DFT results

According to DFT-r2SCAN, Rb substituting for Sr in Sr2TiTaO6 (Fm-3m) (1 in 8) has a near-Fermi-level density of states (DOS, window half-width ≈ 0.4 eV) of 0.191 states/eV per atom.